Simulation summary

With PBEsol on HSE06 geometries, we obtain for the point defect Cu_La in A-type lanthanum oxide (charge +2, spin 1, about C1 symmetry, nucleus: La with 7 O at 2.34 to 2.81 Å, 2.72 Å from the atom with the most spin, mean of 2 alike) (remark: a lower, rearranged state exists; the isotropic part lacks core polarization) an isotropic hyperfine constant a_iso of ¹³⁹La of -4.56 MHz and an anisotropic ¹³⁹La hyperfine coupling constant b (A∥ = a + 2b) of -0.20 MHz.